formula  space group  system  functional  remark  specific surface energy [J/m2]
ScTiNi₂(110) surface  P4/mmm  6.4 Å film  LDA  doubtful: it includes the strain energy of another functional's geometry  1.77
MoIr₂Al(110) surface  P4/mmm  4.0 Å film  HSE06  doubtful: it includes the strain energy of another functional's geometry  2.97